Y4CTe2 (001) surface in No. 12, thickness t = 7.3 Å
functional: r2SCAN+SOC
calculated bandgap: 0.00 eV

Ti6Ta2Mo in P-3, neutral Ti-on-Ta antisite, 27-atom cell, from the pure elements
functional: r2SCAN+SOC
defect formation enthalpy ΔH_f: -0.18 eV

NbCo2Ga in Fm-3m, (110) surface, 8.3 Å film
functional: PBEsol+DMFT
maximum long-time d-shell magnetic moment in the paramagnetic phase: 0.350 μ_B
maximum instantaneous local moment of a d shell: 1.738 μ_B
mass enhancement factor: 1.487

La2YCu3O6 (110) surface in No. 12, thickness t = 3.6 Å
functional: PBEsol
surface energy γ: 0.76 J m-2